Si0.5Ge0.5(100)-(2×1), with one F on each dimer atom, etch step F(g) → F (on its neighbour Si), with the surface's Si-Si parted (the first reaction of F• near the Ge-Si back bond of (*Ge)(*Si)(*SiF)GeF), near the site: one Si atom starts bonded to Si at 2.34, Si at 2.37, Si at 2.37, Ge at 2.40 Å, 1.22 nm² cell | r2SCAN+rVV10 (remark: one random arrangement of the alloy; the etchant has already bound at the start; the saddle may be that of another motion) | Si-F separation at the saddle point (bond formed in the reaction) 2.06 Å | lower bound for the TS imaginary mode (magnitude) 314 cm^-1
4H-SiC (space group P63mc), Be on Si's site next to Ti on Si's site, 4H polytype, charge -2, on the Si site with 4 C at 1.89 to 1.90 Å and the Si site with 4 C at 1.88 to 1.89 Å, atom: Be with 4 C at 1.88 to 1.92 Å, part of the defect | r2SCAN ΔSCF (remark: such values missed their lab check, which had only other elements; functionals differ on Be's initial-state shifts) | Be 1s BE shift due to initial-state effects, relative to the Be-on-Si defect at q = -2 0.18 eV | final-state component of the Be 1s CLS (vs. Be_Si with q = -2) -0.02 eV
reaction 3 MoO2Cl2(g) + 2 (CH3)2NNH2(g) → Mo(s) + 2 MoOCl3(g) + 4 CO(g) + 8 H2(g) + 2 N2(g) | rev-vdW-DF2 (remark: this method missed its lab check, putting depositions too far uphill) | ZPE-uncorrected reaction energy (electronic energies only) 8.27 eV | reaction Gibbs energy at 200 °C with all gaseous species at partial pressures of 1 bar -0.95 eV | reaction Gibbs energy at 300 °C with all gaseous species at partial pressures of 1 bar -2.47 eV | reaction Gibbs energy at 400 °C with all gaseous species at partial pressures of 1 bar -4.01 eV
bare Ru(0001), gain peak (mostly the rock of CH3 bonded to N; the lower in wavenumber of 2 such) in the infrared difference spectrum (after less before, reacting groups only, field normal to the surface, 20 cm-1 line width) of the step Ti(NMe2)4 → Ti(NMe2)3* + NMe2*, 1.0 nm² cell | r2SCAN+rVV10 (remark: such values missed their lab check in r2SCAN+rVV10; the product may have lower forms) | band position (harmonic approximation) 1135 cm^-1
cubic titanium nitride (space group Fm-3m), (243)-oriented surface, bulk-terminated steps on Ti-terminated (111) terraces, second most stable edge termination in PBEsol at chemical potentials midway between the elemental limits, lowest-coordinated atom Ti (CN = 2), stoichiometric | DFT-PBEsol (remark: not checked against measurements) | surface formation energy (chemical potentials midway between the pure elements' limits) 3.97 J/m2
silicon, substitutional Ge atom neighboring a Si interstitial (Ge(Si)–Si(i)), total spin moment of 1 μB in the +1 charge state and 0 μB in the 0 charge state, with a metastable structure in the +1 charge state | hybrid DFT (HSE06) (remark: it has rearranged away from the named sites; one charge is never the lowest (negative U); from an extrapolated curve; such barriers missed their lab check, and real ones can be far lower) | classical electron capture barrier at charge +1 from the configuration coordinate diagram 0.36 eV | classical hole trapping barrier from configuration-coordinate potential energy curves, defect charge 0 before capture 0.01 eV
oxidation of the Si–Ge bond in the SiGe cluster model SiH(GeH3)2-GeH3 by H2SO5 in aqueous solution, one-step oxidation by 1 molar preassociated etchant with 3 added explicit waters | LC-ωPBE-D3(BJ)/SMD//B3LYP-D4 (remark: this method missed its lab check) | G(reactant complex) − G(separated reactants) at 25 °C 31.6 kJ/mol | relative Gibbs energy of the TS referenced to separated reactants (Si-O forms, Ge-O forms, Si-Ge breaks, O-O breaks, 2 H transfers, 25 °C) 159.2 kJ/mol | ΔG of the product complex vs. separated reactants (25 °C) -398.2 kJ/mol
polar orthorhombic HfO2 (space group 29) with cation-site Nd at 6.25% and compensating O vacancies on 1.56% of the O sublattice, (001) layer, 0% biaxial strain, one quasi-random Hf30Nd2O63 structure, lowest polarization-inversion path found with no constraint on the path, 32 formula units | DFT-PBEsol (remark: not checked against measurements) | ferroelectric switching energy barrier 30.1 meV per formula unit
MoO2Br2* dissociation to MoO2Br* and Br* on Mo/Si-terminated t-MoSi2(110) | optB88-vdW//rev-vdW-DF2 (remark: this method puts whole depositions too far uphill) | surface reaction energy ΔE, each adsorbate in its own cell 0.06 eV
rhombohedral perovskite LAO, Hf-for-Al substitution neighboring a N-for-O substitution (Hf(Al)–N(O)), minimum-energy configuration at every charge state | DD-r2SCAN (remark: rough, as the host's stress is far from linear; not checked against measurements) | lowest eigenvalue of the elastic dipole tensor in charge state +2, with the Fermi level at the VBM (positive for lattice expansion) 11.1 eV | P2 (principal elastic dipole components ordered P1 ≤ P2 ≤ P3, positive = expansive), q = +2, EF = E_VBM 28.6 eV | elastic dipole tensor, max. principal value (q = +2, EF at VBM, > 0 for expansion) 35.2 eV
gallium nitride, Fe-for-Ga substitution neighboring a N interstitial (Fe(Ga)–N(i)), charge +1, spin 5/2, about C1 symmetry, nucleus: Ga with 4 N at 1.89 to 1.91 Å, 3.63 Å from the atom with the most spin | hybrid DFT (HSE06) (remark: a state with opposed spins is lower; not HSE06's ground state; the isotropic part lacks core polarization) | isotropic hyperfine parameter a(⁶⁹Ga) -10.7 MHz | dipolar hyperfine coupling T(⁶⁹Ga) (A∥ = A_iso + 2T) -1.71 MHz
amorphous gallium zinc oxide with an atomic Ga:Zn ratio of 1:5, O atom (bonded to 1 Ga and 2 Zn at 1.85 to 1.93 Å), defect-free, melt-quenched sample 4 | DFT (r2SCAN) (remark: such values missed their lab check; a learned potential made the glass) | NQCC C_Q for ¹⁷O 4.31 MHz | electric-field-gradient (EFG) asymmetry η 0.43
a-Ga2O3, reaction Ga-O + H2 → Ga-H + H-O of one molecule with one Ga-O bond, one bond chosen as representative, 1.84 Å long, coordination 5 O at the attacked Ga and 3 Ga at the leaving O, angles to the bond at that O 99° and 129° | transition-state theory on r2SCAN+rVV10 (remark: not checked against measurements; a learned potential made the glass; other bonds change too; may be several orders of magnitude too high; the search is unsure in glasses with a metal; reducing the cations instead may be far more favourable; the attacked bond doesn't fully break; no tunnelling or back reaction) | log10 of the rate constant in s⁻¹ from the pre-reaction complex at 25 °C -23.1 | common logarithm of the rate per bond in s⁻¹ at sorption equilibrium with 1 bar of gas at 25 °C -30.1
C on Si's site near the interface of nitrided SiO2 on the polar faces of 4H-SiC, 0.7 Å into the 4H-SiC from interface 1, the Si face, (0001), of 4H-SiC against nitrided SiO2, at a site bonded to 3 C + 1 N | DFT (r2SCAN) (remark: one site in one model; one charge is only metastable; the same calculation in HSE06 missed its lab check) | 0/-2 CTL referenced to the 4H-SiC VBM 2.61 eV | -1/-2 CTL referenced to the 4H-SiC VBM 2.76 eV
the reaction Ir(MeCp)(cod)* → Ir(cyclo[CCH2CH2CHCHCH2CH2CH])(MeCp)* + H* on Ir(100), cod: 1,5-cyclooctadiene | optB88-vdW//rev-vdW-DF2 (remark: this method puts whole depositions too far uphill; an adsorbate's ring lies on the surface, and has nearly left its metal) | surface reaction energy ΔE, each adsorbate in its own cell -3.24 eV
Al(CH3)3* → Al(CH3)2* + CH3* on PF3-precovered (3.3 nm⁻²) Al/Co-terminated CoAl(110), lateral cell area: 0.91 nm² | harmonic transition-state theory on RPBE//rev-vdW-DF2 (remark: no saddle, as the path falls straight to the products; DFT didn't follow the whole path) | log₁₀ of the reaction probability per gas-surface collision at 300 °C, without blocking by the layer -16.5
pristine (001) facet of C54-type TiSi2, N atom (bonded to H, C and Si, and to Si of the surface) of intact adsorbed SiH2(NHtBu)2, coverage = 0.64/nm2 | RPBE ΔSCF on r2SCAN+rVV10 geometries (remark: its lab check passed, but had no case like this; the thin slab distorts; the surface is metastable, as it has a lower form; at best metastable, as a reacted form is lower) | BE(N 1s) relative to the Fermi edge with single-line experimental calibration 399.12 eV
rhombohedral Bi2Se3 (space group R-3m), Au on Bi's site | r2SCAN+rVV10 with HSE06 band edges (remark: this method missed its lab check) | minimum stable charge q_min -2 e
cubic niobium (space group Im-3m), freestanding (110) thin film (t = 1.17 nm), 5-atomic-layer slab, ordered H adsorption on the top side at a coverage of 6.4 × 10¹⁴ atoms/cm², conduction along [001] at 300 K | PBEsol on rescaled r2SCAN geometries (remark: not checked against measurements) | ballistic Landauer conductance per unit width at μ − EF = -0.2 eV 24.3 G₀/nm | ballistic Landauer conductance per unit width at μ − EF = -0.1 eV 23.2 G₀/nm | ballistic Landauer conductance per unit width at μ − EF = +0.1 eV 21.4 G₀/nm | ballistic Landauer conductance per unit width at μ − EF = +0.2 eV 20.5 G₀/nm
cubic osmium monosilicide (space group Pm-3m), free-standing [100] NW (diameter 0.57 nm), 6 atoms/cell, cell formula Os3Si3, 300 K, I ∥ wire axis | DFT (r2SCAN) (remark: not checked against measurements; magnetic here, unlike the bulk, perhaps spuriously; functionals differ widely on its moments; its moments gain little, and may vanish with more k-points) | G_ball (ΔEF = -0.2 eV) 2.85 G₀ | G_ball (ΔEF = -0.1 eV) 3.06 G₀ | G_ball (ΔEF = +0.1 eV) 3.77 G₀ | G_ball (ΔEF = +0.2 eV) 4.54 G₀
amorphous indium gallium oxide with an atomic In:Ga ratio of 1:5, O atom (bonded to 3 Ga; 2.84 Å from the defect) at interstitial H (charge -1; as H on metal; nearest metals Ga at 1.5 Å, Ga at 2.7 Å, Ga at 2.9 Å, In at 3.2 Å and Ga at 3.3 Å) | DFT (r2SCAN) (remark: such values missed their lab check; a learned potential made the glass; usually not the lowest form at this charge; includes a lasting rearrangement of the glass) | NQCC C_Q for ¹⁷O 5.11 MHz | electric-field-gradient (EFG) asymmetry η 0.35
shorted capacitor of polar (Pca21) Hf0.5Zr0.5O2 (001) on Ti-ended TiN(111) and under Ta-ended TaN(111), 8 cation planes thick, ordered alloy, rock-salt TiN and rock-salt TaN strained to fit the film, abrupt single-domain model, polarization counted from cubic fluorite, polarized toward the top interface, at the interface that the polarization points toward | r2SCAN+rVV10 (remark: not checked against measurements) | 2D density of O(film)···Ta(electrode) close contacts 10.1 per nm² | shortest distance from a film oxygen atom to an electrode tantalum atom 2.00 Å | mean contact distance d(O_film–Ta_electrode) 2.13 Å | 2D density of Zr(film)···Ta(electrode) close contacts 15.1 per nm² | shortest distance from a film zirconium atom to an electrode tantalum atom 2.89 Å | mean contact distance d(Zr_film–Ta_electrode) 3.31 Å
amorphous Ga-Zn oxide (Ga:Zn = 2:1), O atom (bonded to 2 Ga and 1 Zn; 2.95 Å from the defect) at interstitial H (charge -1; as a hydroxyl; nearest metals Ga at 2.4 Å, Zn at 2.5 Å, Zn at 2.7 Å, Ga at 3.2 Å and Ga at 3.2 Å) | DFT (r2SCAN) (remark: such values missed their lab check; a learned potential made the glass; metals trap two of the electrons; the sign means little, as η is near 1) | NQCC C_Q for ¹⁷O -4.31 MHz | electric-field-gradient (EFG) asymmetry η 0.94
c-boron arsenide, Be-for-B substitution neighboring a Si-for-B substitution (Be(B)–Si(B)), minimum-energy configuration at every charge state | DD-r2SCAN (remark: not checked against measurements) | relaxation volume ΔV_rel of the 0 charge state 19.1 Å^3 | minimum dE_f/dε over defect orientations for biaxial tensile strain in the (001) plane, charge state 0 -270 meV/% | biaxial strain coefficient of the defect formation energy ((001) plane, tensile positive), highest value over all orientations, charge state 0 -257 meV/% | strain derivative of the defect formation energy for uniaxial stress along [110] (tensile strain positive), charge state 0, minimum over defect orientations -133 meV/% | strain derivative of the defect formation energy for uniaxial stress along [110] (tensile strain positive), charge state 0, maximum over defect orientations -120 meV/%